Simulation summary

NbTi<sub>5</sub>N<sub>6</sub> (space group C2/m, No. 12) | r2SCAN | electric field gradient (EFG) V<sub>zz</sub> at niobium nuclei: -0.18 ×10²¹ V/m² | Nb quadrupolar asymmetry parameter η<sub>Q</sub>: 0.31 | magnitude of the Nb quadrupole coupling constant: 1.38 MHz | highest nuclear quadrupole resonance frequency of niobium: 0.228 MHz
ZnAuPd<sub>6</sub> (space group P4/mmm, No. 123) | r2SCAN | electric field gradient (EFG) V<sub>zz</sub> at zinc nuclei: -0.39 ×10²¹ V/m² | Zn quadrupolar asymmetry parameter η<sub>Q</sub>: 0.00 | magnitude of the Zn quadrupole coupling constant: 1.15 MHz | highest nuclear quadrupole resonance frequency of zinc: 0.344 MHz
Sn<sub>2</sub>CoLa<sub>6</sub>S<sub>14</sub> (space group P3, No. 143) | r2SCAN | electric field gradient (EFG) V<sub>zz</sub> at cobalt nuclei: 10.6 ×10²¹ V/m² | Co quadrupolar asymmetry parameter η<sub>Q</sub>: 0.00 | magnitude of the Co quadrupole coupling constant: 107 MHz | highest nuclear quadrupole resonance frequency of cobalt: 23.0 MHz
Gd(SO4)(OH) (space group P21/c) | r2SCAN | electric field gradient (EFG) V<sub>zz</sub> at gadolinium nuclei: 9.73 ×10²¹ V/m² | Gd quadrupolar asymmetry parameter η<sub>Q</sub>: 0.83 | magnitude of the Gd quadrupole coupling constant: 299 MHz | highest nuclear quadrupole resonance frequency of gadolinium: 166 MHz | electric field gradient (EFG) V<sub>zz</sub> at hydrogen nuclei: 4.05 ×10²¹ V/m² | H quadrupolar asymmetry parameter η<sub>Q</sub>: 0.02
SnIn<sub>7</sub>Sr<sub>2</sub> (space group P-4m2, No. 115) | r2SCAN | electric field gradient (EFG) V<sub>zz</sub> at strontium nuclei: 0.94 ×10²¹ V/m² | Sr quadrupolar asymmetry parameter η<sub>Q</sub>: 0.41 | magnitude of the Sr quadrupole coupling constant: 6.95 MHz | highest nuclear quadrupole resonance frequency of strontium: 1.14 MHz | electric field gradient (EFG) V<sub>zz</sub> at tin nuclei: -11.8 ×10²¹ V/m² | Sn quadrupolar asymmetry parameter η<sub>Q</sub>: 0.00
H<sub>14</sub>SiC<sub>4</sub>N<sub>2</sub>F<sub>6</sub> (space group P-1, No. 2) | r²SCAN+rVV10 | electric field gradient (EFG) V<sub>zz</sub> at nitrogen nuclei: 1.86 ×10²¹ V/m² | N quadrupolar asymmetry parameter η<sub>Q</sub>: 0.20 | magnitude of the N quadrupole coupling constant: 0.919 MHz | highest nuclear quadrupole resonance frequency of nitrogen: 0.736 MHz | electric field gradient (EFG) V<sub>zz</sub> at silicon nuclei: -0.88 ×10²¹ V/m² | Si quadrupolar asymmetry parameter η<sub>Q</sub>: 0.38
CdSn<sub>4</sub>P<sub>6</sub>O<sub>24</sub> (space group R-3, No. 148) | r2SCAN | electric field gradient (EFG) V<sub>zz</sub> at cadmium nuclei: -9.41 ×10²¹ V/m² | Cd quadrupolar asymmetry parameter η<sub>Q</sub>: 0.00 | electric field gradient (EFG) V<sub>zz</sub> at phosphorus nuclei: -1.33 ×10²¹ V/m² | P quadrupolar asymmetry parameter η<sub>Q</sub>: 0.88
Th(SO4)(OH)2 (space group Pnma) | r2SCAN | electric field gradient (EFG) V<sub>zz</sub> at thorium nuclei: 20.5 ×10²¹ V/m² | Th quadrupolar asymmetry parameter η<sub>Q</sub>: 0.10 | magnitude of the Th quadrupole coupling constant: 1543 MHz | highest nuclear quadrupole resonance frequency of thorium: 462 MHz | electric field gradient (EFG) V<sub>zz</sub> at hydrogen nuclei: 4.18 ×10²¹ V/m² | H quadrupolar asymmetry parameter η<sub>Q</sub>: 0.03
Zn<sub>2</sub>PdNi (space group P4/mmm, No. 123) | r2SCAN | electric field gradient (EFG) V<sub>zz</sub> at nickel nuclei: 2.81 ×10²¹ V/m² | Ni quadrupolar asymmetry parameter η<sub>Q</sub>: 0.00 | magnitude of the Ni quadrupole coupling constant: 11.0 MHz | highest nuclear quadrupole resonance frequency of nickel: 5.50 MHz | electric field gradient (EFG) V<sub>zz</sub> at palladium nuclei: 5.15 ×10²¹ V/m² | Pd quadrupolar asymmetry parameter η<sub>Q</sub>: 0.00
SnAl<sub>4</sub>Au<sub>3</sub>Ba<sub>2</sub> (space group P-4m2, No. 115) | r2SCAN | electric field gradient (EFG) V<sub>zz</sub> at barium nuclei: 4.26 ×10²¹ V/m² | Ba quadrupolar asymmetry parameter η<sub>Q</sub>: 0.98 | magnitude of the Ba quadrupole coupling constant: 24.3 MHz | highest nuclear quadrupole resonance frequency of barium: 14.0 MHz | electric field gradient (EFG) V<sub>zz</sub> at tin nuclei: -20.0 ×10²¹ V/m² | Sn quadrupolar asymmetry parameter η<sub>Q</sub>: 0.00
V<sub>2</sub>Hf<sub>2</sub>GeSi (space group P4mm, No. 99) | r2SCAN | electric field gradient (EFG) V<sub>zz</sub> at vanadium nuclei: 0.71 ×10²¹ V/m² | V quadrupolar asymmetry parameter η<sub>Q</sub>: 0.58 | magnitude of the V quadrupole coupling constant: 0.891 MHz | highest nuclear quadrupole resonance frequency of vanadium: 0.184 MHz | electric field gradient (EFG) V<sub>zz</sub> at germanium nuclei: -0.16 ×10²¹ V/m² | Ge quadrupolar asymmetry parameter η<sub>Q</sub>: 0.00
InZn<sub>5</sub> (space group Cmmm, No. 65) | r2SCAN | electric field gradient (EFG) V<sub>zz</sub> at indium nuclei: 0.95 ×10²¹ V/m² | In quadrupolar asymmetry parameter η<sub>Q</sub>: 0.32 | magnitude of the In quadrupole coupling constant: 17.8 MHz | highest nuclear quadrupole resonance frequency of indium: 2.94 MHz
CuS<sub>2</sub>O<sub>6</sub>F<sub>2</sub> (space group P-1, No. 2) | r²SCAN+U+rVV10 | electric field gradient (EFG) V<sub>zz</sub> at copper nuclei: -24.9 ×10²¹ V/m² | Cu quadrupolar asymmetry parameter η<sub>Q</sub>: 0.02 | magnitude of the Cu quadrupole coupling constant: 133 MHz | highest nuclear quadrupole resonance frequency of copper: 66.3 MHz | electric field gradient (EFG) V<sub>zz</sub> at sulfur nuclei: 7.81 ×10²¹ V/m² | S quadrupolar asymmetry parameter η<sub>Q</sub>: 0.31
Zn<sub>3</sub>Cs<sub>2</sub>S<sub>4</sub> (space group Ibam, No. 72) | r²SCAN+rVV10 | electric field gradient (EFG) V<sub>zz</sub> at cesium nuclei: -3.76 ×10²¹ V/m² | Cs quadrupolar asymmetry parameter η<sub>Q</sub>: 0.84 | magnitude of the Cs quadrupole coupling constant: 0.312 MHz | highest nuclear quadrupole resonance frequency of cesium: 0.062 MHz | electric field gradient (EFG) V<sub>zz</sub> at sulfur nuclei: 3.83 ×10²¹ V/m² | S quadrupolar asymmetry parameter η<sub>Q</sub>: 0.69
α-V<sub>2</sub>Pb<sub>3</sub>O<sub>8</sub> (space group C2, No. 5) | r2SCAN | electric field gradient (EFG) V<sub>zz</sub> at vanadium nuclei: 2.46 ×10²¹ V/m² | V quadrupolar asymmetry parameter η<sub>Q</sub>: 0.39 | magnitude of the V quadrupole coupling constant: 3.10 MHz | highest nuclear quadrupole resonance frequency of vanadium: 0.654 MHz
Cu5AgZn6 (space group Cmmm) | r2SCAN | electric field gradient (EFG) V<sub>zz</sub> at silver nuclei: 2.56 ×10²¹ V/m² | Ag quadrupolar asymmetry parameter η<sub>Q</sub>: 0.03
Zn<sub>4</sub>Pd<sub>5</sub>Mn (space group P4/mmm, No. 123) | r2SCAN | electric field gradient (EFG) V<sub>zz</sub> at manganese nuclei: -2.10 ×10²¹ V/m² | Mn quadrupolar asymmetry parameter η<sub>Q</sub>: 0.00 | magnitude of the Mn quadrupole coupling constant: 16.7 MHz | highest nuclear quadrupole resonance frequency of manganese: 5.02 MHz
Cr<sub>4</sub>MgSe<sub>8</sub> (space group F-43m, No. 216) | r2SCAN | electric field gradient (EFG) V<sub>zz</sub> at magnesium nuclei: 0.00 ×10²¹ V/m² | electric field gradient (EFG) V<sub>zz</sub> at chromium nuclei: 0.59 ×10²¹ V/m² | Cr quadrupolar asymmetry parameter η<sub>Q</sub>: 0.00 | magnitude of the Cr quadrupole coupling constant: 2.16 MHz | highest nuclear quadrupole resonance frequency of chromium: 1.08 MHz
AuPd<sub>4</sub>Mg (space group Cmmm, No. 65) | r2SCAN | electric field gradient (EFG) V<sub>zz</sub> at magnesium nuclei: -0.25 ×10²¹ V/m² | Mg quadrupolar asymmetry parameter η<sub>Q</sub>: 0.52 | magnitude of the Mg quadrupole coupling constant: 1.20 MHz | highest nuclear quadrupole resonance frequency of magnesium: 0.343 MHz
CoHf<sub>2</sub>Sc (space group Cmcm, No. 63) | r2SCAN | electric field gradient (EFG) V<sub>zz</sub> at scandium nuclei: -1.95 ×10²¹ V/m² | Sc quadrupolar asymmetry parameter η<sub>Q</sub>: 0.56 | magnitude of the Sc quadrupole coupling constant: 10.4 MHz | highest nuclear quadrupole resonance frequency of scandium: 2.15 MHz | electric field gradient (EFG) V<sub>zz</sub> at hafnium nuclei: 11.6 ×10²¹ V/m² | Hf quadrupolar asymmetry parameter η<sub>Q</sub>: 0.57
TlFeAs<sub>2</sub>O<sub>8</sub> (space group I-4m2, No. 119) | r²SCAN+U | electric field gradient (EFG) V<sub>zz</sub> at thallium nuclei: 5.91 ×10²¹ V/m² | Tl quadrupolar asymmetry parameter η<sub>Q</sub>: 0.00 | electric field gradient (EFG) V<sub>zz</sub> at iron nuclei: -1.51 ×10²¹ V/m² | Fe quadrupolar asymmetry parameter η<sub>Q</sub>: 0.01
RbKTcF6 (space group P-31c) | r2SCAN | electric field gradient (EFG) V<sub>zz</sub> at rubidium nuclei: 2.55 ×10²¹ V/m² | Rb quadrupolar asymmetry parameter η<sub>Q</sub>: 0.00 | magnitude of the Rb quadrupole coupling constant: 8.22 MHz | highest nuclear quadrupole resonance frequency of rubidium: 4.11 MHz | electric field gradient (EFG) V<sub>zz</sub> at potassium nuclei: 3.25 ×10²¹ V/m² | K quadrupolar asymmetry parameter η<sub>Q</sub>: 0.00
In<sub>2</sub>NbZr<sub>3</sub> (space group Cmmm, No. 65) | r2SCAN | electric field gradient (EFG) V<sub>zz</sub> at niobium nuclei: 4.30 ×10²¹ V/m² | Nb quadrupolar asymmetry parameter η<sub>Q</sub>: 0.47 | magnitude of the Nb quadrupole coupling constant: 33.3 MHz | highest nuclear quadrupole resonance frequency of niobium: 5.45 MHz
ReP<sub>2</sub>H<sub>8</sub>Br<sub>6</sub> (space group Fm-3m, No. 225) | r²SCAN+rVV10 | electric field gradient (EFG) V<sub>zz</sub> at bromine nuclei: 32.7 ×10²¹ V/m² | Br quadrupolar asymmetry parameter η<sub>Q</sub>: 0.00 | magnitude of the Br quadrupole coupling constant: 244 MHz | highest nuclear quadrupole resonance frequency of bromine: 122 MHz